Calculated properties

Crystal & Space group & Case & Method & Remark & Result \\
\hline
Ca$_4$IrRh$_3$Ag$_2$ & Cm & - & MACE-MPA-0 (machine-learned potential) & - & shear modulus (Hill average) 23.68 GPa; Young's modulus (Hill average) 63.52 GPa; highest zone-centre vibration of the computed cell 207.3 cm⁻¹; energy of mixing from Ca2Rh2Ag and Ca2Ir2Ag in the Immm structure 3.834 meV/atom; Poisson's ratio (Hill average) 0.341; longitudinal speed of sound in a polycrystal 3.846 km/s \\
ordered HgS$_{0.25}$Se$_{0.75}$ & P3m1 & - & PET-OMAD-S (machine-learned potential) & - & shear modulus (Hill average) 13.16 GPa; Young's modulus (Hill average) 36.37 GPa; elastic constant C11 68.57 GPa; elastic constant C12 44.94 GPa; elastic constant C13 38.11 GPa; elastic constant C33 81.39 GPa \\
ZnAlInO4 & Imma & - & SevenNet-0 (machine-learned potential) & - & shear modulus (Hill average) 64.71 GPa; Young's modulus (Hill average) 170.4 GPa; highest zone-centre vibration of the computed cell 621.9 cm⁻¹; energy of mixing from ZnAl2O4 and ZnIn2O4 in the Fd-3m structure 70.67 meV/atom; Poisson's ratio (Hill average) 0.316; longitudinal speed of sound in a polycrystal 6.573 km/s \\
RuGe$_2$ & Pnnm & - & hybrid DFT (HSE06) & - & shear modulus (Hill average) 84.78 GPa; Young's modulus (Hill average) 198.4 GPa; Poisson's ratio (Hill average) 0.170; longitudinal speed of sound in a polycrystal 5.066 km/s; transverse speed of sound in a polycrystal 3.193 km/s; elastic Debye temperature 411.8 K \\
LaCuGa & Imm2 & - & PET-OMat-S (machine-learned potential) & - & shear modulus (Hill average) 25.92 GPa; Young's modulus (Hill average) 67.85 GPa; highest zone-centre vibration of the computed cell 173.3 cm⁻¹; Poisson's ratio (Hill average) 0.309; longitudinal speed of sound in a polycrystal 3.671 km/s; transverse speed of sound in a polycrystal 1.930 km/s \\
Ga6AlP3As4 & R3m & - & PET-OMAD-S (machine-learned potential) & - & shear modulus (Hill average) 39.70 GPa; Young's modulus (Hill average) 100.2 GPa; elastic constant C11 131.4 GPa; elastic constant C12 44.11 GPa; elastic constant C13 34.99 GPa; elastic constant C33 140.8 GPa \\
LaCuSnS$_3$ & P2$_1$/m & - & SevenNet-l3i5 (machine-learned potential) & doubtful: it relaxed to a cell whose proportions differ from the given one's by over 8% & shear modulus (Hill average) 14.04 GPa; Young's modulus (Hill average) 37.07 GPa; Poisson's ratio (Hill average) 0.320; longitudinal speed of sound in a polycrystal 3.350 km/s; transverse speed of sound in a polycrystal 1.725 km/s; elastic Debye temperature 198.1 K \\
ScPd$_2$Sb & I4/mmm & - & PET-MAD-S 1.6 (machine-learned potential) & - & shear modulus (Hill average) 29.52 GPa; Young's modulus (Hill average) 81.43 GPa; elastic constant C11 154.9 GPa; elastic constant C12 68.84 GPa; elastic constant C13 105.6 GPa; elastic constant C33 157.5 GPa \\
BaCaGe4O10 & P1 & - & rigid-ion Morse (force field) & doubtful & shear modulus (Hill average) 42.36 GPa; Young's modulus (Hill average) 115.5 GPa; highest zone-centre vibration of the computed cell 905.4 cm⁻¹; Poisson's ratio (Hill average) 0.363; longitudinal speed of sound in a polycrystal 6.122 km/s; transverse speed of sound in a polycrystal 2.837 km/s \\
MgIr$_2$ZnGa$_2$ & P$\bar{3}$m1 & - & PET-MAD-S 1.6 (machine-learned potential) & - & shear modulus (Hill average) 53.13 GPa; Young's modulus (Hill average) 142.0 GPa; elastic constant C11 264.8 GPa; elastic constant C12 112.9 GPa; elastic constant C13 89.37 GPa; elastic constant C33 207.0 GPa \\
Be$_2$ScWS$_3$O$_3$ & P1 & - & DFT (PBEsol) & - & shear modulus (Hill average) 50.06 GPa; Young's modulus (Hill average) 130.1 GPa; Poisson's ratio (Hill average) 0.300; longitudinal speed of sound in a polycrystal 5.909 km/s; transverse speed of sound in a polycrystal 3.160 km/s; elastic Debye temperature 447.5 K \\
Hg$_2$GeSiAs$_4$ & I$\bar{4}$ & - & DFT (PBEsol) & - & shear modulus (Hill average) 30.48 GPa; Young's modulus (Hill average) 78.89 GPa; elastic constant C11 93.32 GPa; elastic constant C12 49.73 GPa; elastic constant C13 51.17 GPa; elastic constant C33 84.92 GPa \\
Ca$_2$AuMg & P4/mmm & - & MACE-MPA-0 (machine-learned potential) & - & shear modulus (Hill average) 16.34 GPa; Young's modulus (Hill average) 41.56 GPa; elastic constant C11 53.42 GPa; elastic constant C12 11.60 GPa; elastic constant C13 24.40 GPa; elastic constant C33 45.68 GPa \\
RbBaP & F-43m & - & PET-OMAD-S (machine-learned potential) & - & shear modulus (Hill average) 4.54 GPa; Young's modulus (Hill average) 12.66 GPa; elastic constant C11 37.61 GPa; elastic constant C12 10.75 GPa; elastic constant C44 1.74 GPa; Poisson's ratio (Hill average) 0.393 \\
BeZnGeTe$_4$ & I$\bar{4}$ & - & DFT (PBEsol) & - & shear modulus (Hill average) 23.83 GPa; Young's modulus (Hill average) 59.41 GPa; elastic constant C11 58.65 GPa; elastic constant C12 26.53 GPa; elastic constant C13 29.64 GPa; elastic constant C33 63.57 GPa \\
InAsS$_4$ & I$\bar{4}$ & - & PET-OMAD-S+D3(BJ) (machine-learned potential) & doubtful: it relaxed to a cell whose proportions differ from the given one's by over 8% & shear modulus (Hill average) 15.01 GPa; Young's modulus (Hill average) 37.61 GPa; elastic constant C11 38.84 GPa; elastic constant C12 11.11 GPa; elastic constant C13 23.60 GPa; elastic constant C33 38.78 GPa \\
CsK$_2$Br$_3$ & P$\bar{3}$m1 & - & PET-MAD-S 1.6+D3(BJ) (machine-learned potential) & - & shear modulus (Hill average) 7.85 GPa; Young's modulus (Hill average) 19.99 GPa; elastic constant C11 24.15 GPa; elastic constant C12 7.10 GPa; elastic constant C13 11.90 GPa; elastic constant C33 22.03 GPa \\
Sr$_2$ZnAs$_2$ & P3m1 & - & DFT (PBEsol) & - & shear modulus (Hill average) 13.24 GPa; Young's modulus (Hill average) 35.57 GPa; elastic constant C11 76.40 GPa; elastic constant C12 28.98 GPa; elastic constant C13 20.27 GPa; elastic constant C33 55.78 GPa \\
Ta$_4$Au & Fmmm & - & EAM (force field) & doubtful: it relaxed to a cell whose proportions differ from the given one's by over 8% & shear modulus (Hill average) 50.57 GPa; Young's modulus (Hill average) 137.9 GPa; Poisson's ratio (Hill average) 0.363; longitudinal speed of sound in a polycrystal 3.744 km/s; transverse speed of sound in a polycrystal 1.734 km/s; elastic Debye temperature 221.2 K \\
GaAl$_2$P$_2$As & Imm2 & - & DFT (PBEsol) & - & shear modulus (Hill average) 45.26 GPa; Young's modulus (Hill average) 114.5 GPa; Poisson's ratio (Hill average) 0.264; Vickers hardness (empirical estimate) 6.835 GPa; longitudinal speed of sound in a polycrystal 6.440 km/s \\
Hg3As2I2 & P-1 & - & rVV10 & doubtful: it relaxed to a cell whose proportions differ from the given one's by over 8% & shear modulus (Hill average) 7.39 GPa; Young's modulus (Hill average) 20.15 GPa; Poisson's ratio (Hill average) 0.363; longitudinal speed of sound in a polycrystal 2.169 km/s; transverse speed of sound in a polycrystal 1.007 km/s; elastic Debye temperature 105.6 K \\
Hf3TiCN3 & Pm-3m & - & PET-OMAD-S (machine-learned potential) & - & shear modulus (Hill average) 164.9 GPa; Young's modulus (Hill average) 404.6 GPa; elastic constant C11 553.3 GPa; elastic constant C12 93.66 GPa; elastic constant C44 131.7 GPa; Poisson's ratio (Hill average) 0.227 \\
Ru4CoNi5 & P2/m & - & MACE-MPA-0 (machine-learned potential) & - & shear modulus (Hill average) 127.1 GPa; Young's modulus (Hill average) 323.9 GPa; highest zone-centre vibration of the computed cell 254.0 cm⁻¹; energy of mixing from Ru2Co3 and Ru2Ni3 in the R-3m structure 1.886 meV/atom; Poisson's ratio (Hill average) 0.274; longitudinal speed of sound in a polycrystal 6.340 km/s \\
VRuSb & F$\bar{4}$3m & fixed VFeSb cell & DFT (PBEsol) & - & shear modulus (Hill average) 58.84 GPa; Young's modulus (Hill average) 166.0 GPa; elastic constant C11 399.7 GPa; elastic constant C12 264.8 GPa; elastic constant C44 53.71 GPa; Poisson's ratio (Hill average) 0.411 \\